DFT results

According to r²SCAN+rVV10, Hf(NMe2)4 adsorbed on bare Pt(111) (coverage 0.94 per nm², intact) has a net QTAIM charge of the adsorbate of 0.65 e and an adsorbate-induced work function change of -1.79 eV. According to PBE0-D3(BJ) on r²SCAN+rVV10 geometries, one CH4 molecule in normal-density amorphous SiO2 generated by bond switching (remark: not checked against measurements; the glass is a bond-switching model) has a solution energy E_sol at the lowest-energy site (gas-phase reference, negative = bound, median over 5 simulation cells) of -0.31 eV. At the LAK on r²SCAN geometries level, an O atom (bonded to 1 Ga and 2 Zn; 2.71 Å from the defect) at an O vacancy holding two H (charge 0; as two H on metals; the missing O was bonded to 1 In and 3 Zn; nearest metals Zn at 1.9 Å, Zn at 2.1 Å, In at 2.1 Å, Zn at 2.8 Å and Zn at 3.3 Å) in amorphous In-Ga-Zn oxide (In:Ga:Zn = 3:1:1) (remark: such values missed their lab check; a learned potential made the glass; the sign means little, as η is near 1) shows a NQCC C_Q for ¹⁷O of 4.02 MHz. At the ωB97M-V//ωB97X-D3(BJ) level, dissociative electron attachment to gas-phase CHFClBr yielding H⁻ and CFClBr (remark: not checked against measurements) shows a 0 K thermochemical threshold energy of 3.36 eV. According to r²SCAN on HSE06 geometries, the zirconium self-interstitial (Zr_{i}) in monoclinic ZrO2 (charge +3, spin 1/2, about C1 symmetry, nucleus: O with 4 Zr at 2.05 to 2.25 Å, 2.05 Å from the atom with the most spin) has a ¹⁷O CQ of -1.45 MHz and a N↑ − N↓ in the atom's Voronoi cell of 0.029 electrons. According to PBE0-D3(BJ)//ωB97X-D3(BJ), gas-phase C2H4⁺ formation via e⁻ + W(C2H4)(CO)5 → W(CO)5 + C2H4⁺ + 2e⁻ (remark: not checked against measurements) has a 0 K thermochemical threshold energy of 11.67 eV. According to PBEsol on r²SCAN geometries, Ti-site Cu in amorphous Ti38B25N37 (avg. over sites) (remark: not checked against measurements; a learned potential made the glass; sites were chosen for an easy hop of the host's atom) has a binding energy with an adjacent titanium vacancy, positive when binding is favorable of -0.09 eV, an Em into a neighbouring V_Ti of 0.38 eV and an activation energy offset from titanium self-diffusion by vacancy hopping (migration energy difference minus vacancy binding energy) of -0.60 eV. According to transition-state theory on optB88-vdW//r²SCAN+rVV10, the reaction [C4H8O]* + Ru(dmbd)(CO)3 → [C4H8O]Ru(dmbd)(CO)2* + CO (Ru(dmbd)(CO)3 = tricarbonyl(2,3-dimethylbutadiene)ruthenium) at a full inhibitor layer of butanal (bound by butanal → C4H8O*; 0.9 per nm²) on amorphous Si3N4 with 4.3 NH2 and 4.3 NH per nm² (1.16 nm² cell, gas at 10 Pa) (remark: not checked against measurements; a spectator ligand has slipped on or left its metal; its edge-sharing tetrahedra may be unusually reactive; no saddle was found; one patch of a glass that a learned potential made; the products lie above the transition state; the slab has a lower form; with estimated vibrations) has a log10(r_net / s⁻¹) per site at 150 °C, competing reactions neglected of -18.6, a log10(r_net / s⁻¹) per site at 250 °C, competing reactions neglected of -14.9 and a log10(r_net / s⁻¹) per site at 350 °C, competing reactions neglected of -12.4.